transition-state theory on rev-vdW-DF2//r2SCAN+rVV10 predicts that the reaction [C4H9O3P]H* + Ru(EtCp)2 → [C4H9O3P]Ru(EtCp)* + EtCpH (Ru(EtCp)2 = bis(ethylcyclopentadienyl)ruthenium) at a full inhibitor layer of butylphosphonic acid (bound by BuPO3H2 → PC4H10O3* + H*; 2.8 per nm²) on native cobalt oxide, modelled as wurtzite CoO(0001) with 5.7 bridging OH/nm² (at a gas pressure of 10 Pa, in a 1.40 nm² simulation cell) (remark: not checked against measurements; the separated products may be too high; this method nearly closes the oxide's gap; with estimated vibrations) has a Arrhenius activation energy of desorption of the gaseous product (250 °C) of 1.43 eV and a log10 of the rate constant of desorption of the gaseous product in s⁻¹ (250 °C) of 5.2.

transition-state theory on rev-vdW-DF2//r2SCAN+rVV10 gives the reaction O-H* + HfCl4 → O-HfCl3* + HCl at a full inhibitor layer of trimethoxy(propyl)silane (bound by Si(nPr)(OMe)3 + H* → SiC5H13O2* + CH4O; 2.0 per nm²), less one molecule per cell, on amorphous WO3 with 4.1 OH per nm² (a model of tungsten's native oxide) (1.46 nm² cell, gas at 10 Pa) (remark: not checked against measurements; one patch of a glass that a learned potential made; other bonds change too; with estimated vibrations) a Arrhenius activation energy of desorption of the gaseous product (250 °C) of 0.32 eV and a log10 of the rate constant of desorption of the gaseous product in s⁻¹ (250 °C) of 12.8.

transition-state theory on rev-vdW-DF2//r2SCAN+rVV10 gives the reaction Mo(NMe2)3* + H2 → MoH(NMe2)2* + HNMe2 on Cu2O(100) with 5.6 bridging OH per nm² (a model of copper's native oxide), carrying the product of O-H* + Mo(NMe2)4 → O-Mo(NMe2)3* + HNMe2 (1.43 nm² cell, gas at 10 Pa) (remark: not checked against measurements; a structure isn't fully relaxed) a Arrhenius activation energy of desorption of the gaseous product (250 °C) of 0.69 eV and a log10 of the rate constant of desorption of the gaseous product in s⁻¹ (250 °C) of 11.2.

transition-state theory on rev-vdW-DF2//r2SCAN+rVV10 gives the reaction C4H10O3P* + H2 → BuPO3H2 + H* at a full inhibitor layer of butylphosphonic acid (bound by BuPO3H2 → PC4H10O3* + ½ H2; 5.6 per nm²) on bare TiN(100) (1.78 nm² cell, gas at 10 Pa) (remark: r2SCAN+rVV10 missed its lab check on layers' densities and losses) a Arrhenius activation energy of desorption of the gaseous product (250 °C) of 1.32 eV and a log10 of the rate constant of desorption of the gaseous product in s⁻¹ (250 °C) of 9.9.

transition-state theory on optB88-vdW//r2SCAN+rVV10 predicts that the reaction NH2* + HexSH → C6H13S* + NH3 (HexSH = hexanethiol) on a-Si3N4 with an areal density of 4.3 per nm² for NH2 and 4.3 per nm² for NH (at a gas pressure of 10 Pa, in a 1.16 nm² simulation cell) (remark: not checked against measurements; its edge-sharing tetrahedra may be unusually reactive; one patch of a glass that a learned potential made; the slab has a lower form) has a Arrhenius activation energy of desorption of the gaseous product (250 °C) of 0.47 eV and a log10 of the rate constant of desorption of the gaseous product in s⁻¹ (250 °C) of 10.4.

transition-state theory on r2SCAN+rVV10 gives the reaction O-H* + Ni(dmap)2 → O-Ni(dmap)* + Hdmap (Ni(dmap)2 = bis(1-dimethylamino-2-propoxo)nickel) on methylated amorphous SiO2 as a model for SiOCH, with 2.8 Si–CH3 nm⁻² and 1.4 OH nm⁻² (at a gas pressure of 10 Pa, in a 1.45 nm² simulation cell) (remark: not checked against measurements; one patch of a glass that a learned potential made; the slab may have a lower form) a Arrhenius activation energy of desorption of the gaseous product (250 °C) of 1.24 eV, a log10 of the prefactor of desorption of the gaseous product in s⁻¹ (250 °C) of 19.4 and a log10 of the rate constant of desorption of the gaseous product in s⁻¹ (250 °C) of 7.4.

transition-state theory on r2SCAN+rVV10 predicts that the reaction [C6H6N]* + HfCl4 → Cl* + [C6H6N]HfCl3 at a full inhibitor layer of aniline (bound by aniline + NH2* → C6H6N* + NH3; 3.8 per nm²) on aminated monoclinic HfO2(001), with 3.8 bridging NH2 and 3.8 bridging OH per nm² (1.06 nm² cell, gas at 10 Pa) (remark: not checked against measurements; in the adsorbed product the ligand only bridges to the surface; the slab has a lower form; with estimated vibrations) has a Arrhenius activation energy of desorption of the gaseous product (250 °C) of 1.52 eV, a log10 of the prefactor of desorption of the gaseous product in s⁻¹ (250 °C) of 19.3 and a log10 of the rate constant of desorption of the gaseous product in s⁻¹ (250 °C) of 4.6.

transition-state theory on r2SCAN+rVV10 gives the reaction O-H* + Ru(EtCp)2 → O-Ru(EtCp)* + EtCpH (Ru(EtCp)2 = bis(ethylcyclopentadienyl)ruthenium) at a full inhibitor layer of pyridine (bound by pyridine → C5H4N* + H*; 2.0 per nm²), less one molecule per cell, on amorphous MoO3 slab with a surface OH density of 4.1 per nm², modeling the native oxide on molybdenum (at a gas pressure of 10 Pa, in a 1.46 nm² simulation cell) (remark: not checked against measurements; a structure isn't fully relaxed; one patch of a glass that a learned potential made; with estimated vibrations) a Arrhenius activation energy of desorption of the gaseous product (250 °C) of 1.10 eV, a log10 of the prefactor of desorption of the gaseous product in s⁻¹ (250 °C) of 18.7 and a log10 of the rate constant of desorption of the gaseous product in s⁻¹ (250 °C) of 8.0.

transition-state theory on optB88-vdW//r2SCAN+rVV10 gives the reaction [C6H6N]* + Ta(NtBu)(NMe2)3 → NMe2* + [C6H6N]Ta(NtBu)(NMe2)2 (Ta(NtBu)(NMe2)3 = (tert-butylimido)tris(dimethylamido)tantalum) at a full inhibitor layer of aniline (bound by aniline → C6H6N* + ½ H2; 5.4 per nm²) on clean copper (111) surface (at a gas pressure of 10 Pa, in a 1.48 nm² simulation cell) (remark: not checked against measurements; a surface atom is drawn up, over an unknown barrier; with estimated vibrations) a Arrhenius activation energy of desorption of the gaseous product (250 °C) of 1.66 eV and a log10 of the rate constant of desorption of the gaseous product in s⁻¹ (250 °C) of 4.0.

transition-state theory on HSE06-D3(BJ)//r2SCAN+rVV10 gives the reaction Ru(tmm)(CO)3 → Ru(tmm)(CO)2* + CO (Ru(tmm)(CO)3 = tricarbonyl(trimethylenemethane)ruthenium) at a full inhibitor layer of (dimethylamino)trimethylsilane (bound by SiMe3(NMe2) + H* → SiC3H9* + C2H7N; 2.3 per nm²), less one molecule per cell, on hydroxylated rutile SnO2(110) carrying 4.7 terminal OH per nm² and 4.7 bridging OH per nm² (at a gas pressure of 10 Pa, in a 1.29 nm² simulation cell) (remark: not checked against measurements; sensitive to the slab's thickness; with estimated vibrations) a Arrhenius activation energy of desorption of the gaseous product (250 °C) of 0.08 eV and a log10 of the rate constant of desorption of the gaseous product in s⁻¹ (250 °C) of 12.4.

transition-state theory on rev-vdW-DF2//r2SCAN+rVV10 predicts that the reaction [C6H5N]H* + Hf(OiPr)4 → [C6H5N]Hf(OiPr)3* + iPrOH (Hf(OiPr)4 = tetraisopropoxohafnium) at a full inhibitor layer of aniline (bound by aniline → C6H6N* + ½ H2; 2.7 per nm²) on clean tungsten (110) surface (at a gas pressure of 10 Pa, in a 1.48 nm² simulation cell) (remark: not checked against measurements; the separated products may be too high; with estimated vibrations) has a Arrhenius activation energy of desorption of the gaseous product (250 °C) of 0.88 eV and a log10 of the rate constant of desorption of the gaseous product in s⁻¹ (250 °C) of 8.3.

transition-state theory on rev-vdW-DF2//r2SCAN+rVV10 predicts that the reaction C2H5O* + H2O → EtOH + OH* at a full inhibitor layer of ethanol (bound by EtOH → C2H5O* + H*; 5.1 per nm²) on bare C54-phase TiSi2(001) (at a gas pressure of 10 Pa, in a 1.57 nm² simulation cell) (remark: r2SCAN+rVV10 missed its lab check on layers' densities and losses; other bonds change too; the reference surface relaxed to a lower form; the slab has a lower form; the surface rearranged as it relaxed) has a Arrhenius activation energy of desorption of the gaseous product (250 °C) of 0.82 eV and a log10 of the rate constant of desorption of the gaseous product in s⁻¹ (250 °C) of 9.5.